Calculated properties

r²SCAN predicts that Zr3Mn4Si4 [Immm] has a mean atomic volume of 15.6 Å3/atom.
r2SCAN+rVV10 gives HgBiAs [Cm, No. 8] a mean atomic volume of 27.8 Å3/atom.
r²SCAN predicts that MgSiF$_6$ [R$\bar{3}$, No. 148] has a mean atomic volume of 11.2 Å3/atom.
r2SCAN+U predicts that Y$_3$FeO$_6$ [R$\bar{3}$, No. 148] has a mean atomic volume of 13.7 Å3/atom.